Simulation summary

WC predicts that a La dopant on a Sc site in ScNiZn4 (space group Pmma) (substitution level 1/4) has a near-Fermi-level density of states (DOS, window half-width ≈ 0.4 eV) of 0.511 states/eV per atom.
r2SCAN+D3(BJ) predicts that a neutral N-site vacancy (site 1 of 4) in Zr4NbCN4 (space group R3m) (calculated in a cell of 30 atoms) has a near-Fermi-level density of states (DOS, window half-width ≈ 0.4 eV) of 0.334 states/eV per atom.